Computed values

[r2SCAN+rVV10] technetium trioxide fluoride (P21/c, #14): highest phonon frequency = 1028 cm-1, highest longitudinal phonon frequency at gamma = 1028 cm-1, mean phonon frequency = 404 cm-1, Debye temperature of the mean phonon frequency = 775 K, widest phonon gap = 324 cm-1, zero point energy = 75.1 meV/atom
[r2SCAN+rVV10] Mg2SiSe4 (I-42m): vibrational free energy (50 K) = 37 meV/atom, vibrational free energy (100 K) = 32 meV/atom, vibrational free energy (200 K) = 13 meV/atom, vibrational free energy (298 K) = -16 meV/atom, vibrational free energy (600 K) = -147 meV/atom, vibrational free energy (1000 K) = -379 meV/atom